Calculated properties

compound	theory	remark	ΔE_form (ref. Ti(s), CH4(g), NH3(g), H2(g)) [eV]
Ti(CH3NCH2)(N(CH3)2) adsorbed on Si-terminated C49-TiSi2(021) (axes a < c < b)	r2SCAN+rVV10//rev-vdW-DF2	the same calculation in rev-vdW-DF2 missed its lab check	1.55